Simulation summary

Formula & Space group & Functional & E$_{f}$ [eV atom⁻¹] \\
\hline
CsBa$_{7}$Ni$_{9}$Ru$_{3}$Zn$_{4}$GeAs$_{15}$ & Pmm2 & DFT (r2SCAN) & -0.70 \\
Ti13Ta3N16 & Pm-3m & DFT (r2SCAN) & -1.78 \\